We ran optB88-vdW on an ultrathin sheet of SnSe2 (in-plane strain: +6%, biaxial) (remark: without LO-TO splitting) and found that its highest optical phonon frequency at Γ is 222 1/cm.

We ran MACE-MPA-0 (machine-learned potential) on WNbO4 (Cmmm) (remark: doubtful: it relaxed to a cell whose proportions differ from the given one's by over 8%; without LO-TO splitting) and found that its highest optical phonon frequency at Γ is 398 1/cm.